## Sc4AsTe3 [No. 194]
r2SCAN+rVV10 results
volume: 24 Å³ per atom

## Ba2Ti5O9 [Pmm2]
r2SCAN+U results
volume: 12 Å³ per atom

## AlPdMg [No. 62]
r²SCAN results
volume: 17 Å³ per atom

## MgPd6Sn [P4/mmm]
r2SCAN+rVV10 results
volume: 15 Å³ per atom

## Cr11NbSi24 [No. 22]
r2SCANh results
volume: 12 Å³ per atom

## Bi8Ga15AuP8 [No. 5]
r2SCAN+rVV10 results
volume: 25 Å³ per atom

## La7Ga16ZrO36 [P1]
r²SCAN results
volume: 13 Å³ per atom

## ordered GaTe0.5Se0.5 [No. 160]
r2SCAN+rVV10 results
volume: 28 Å³ per atom

## CsK2PdF5 [P4/mbm]
r2SCAN+rVV10 results
volume: 18 Å³ per atom

## iron(III) antimonate [No. 109]
r2SCAN+U results
volume: 11 Å³ per atom

## Al8Te12S3 [No. 15]
r2SCAN+rVV10 results
volume: 29 Å³ per atom

## Au2BaSiSe4 [No. 23]
r2SCAN+rVV10 results
volume: 27 Å³ per atom